Calculated properties

At the vdW-DF-C09 level, BiBr₃I₃Na₂Tl [P1] (remark: doubtful: it includes the strain energy of another functional's geometry) shows a mixing energy relative to Na₂TlBiI₆ and Na₂TlBiBr₆ in the R3 structure of 12.02 meV/atom.